DFT results

MoTiN (space group #156)
functional: DFT-PBEsol
bulk modulus: 246 GPa

BiSbTe3 (space group #8)
functional: PET-MAD-S 1.6+D3(BJ) (machine-learned potential)
bulk modulus: 28 GPa

Ga3In3SbAs5 (space group #8)
functional: PET-MAD-S 1.6 (machine-learned potential)
bulk modulus: 55 GPa

TiIn2MgN4 (space group #187)
functional: DFT-PBEsol
bulk modulus: 153 GPa